Calculated properties

crystal  symmetry  method  remark  mixing enthalpy with respect to C2/m Pb4S3Se and C2/m Sn4S3Se [meV per atom]
PbSn3S3Se  Cm  AM05  doubtful: the cell and its end members may not have kept one structure  2.288
Pb2Sn2S3Se  Cm  PET-OMat-S (machine-learned potential)  doubtful: the cell and its end members may not have kept one structure  2.875